At the r2SCAN+rVV10 level, an N atom (in a molecule with no bond to the surface; bonded to 3 C; accepting an H bond from O) of intact adsorbed NMe3 on (101) face of alpha-cristobalite SiO2 carrying 4.9 hydroxyls per square nanometre as single silanols (coverage 0.61 × 10¹⁴ cm⁻²) shows a length of the shortest nitrogen–carbon bond of 1.46 angstrom, a length of the longest nitrogen–carbon bond of 1.47 angstrom, a H···A contact length of the accepted hydrogen bond (D = O) of 1.54 angstrom and a vertical offset Δz from the highest non-H atom of the pre-adsorption surface of 1.6 angstrom.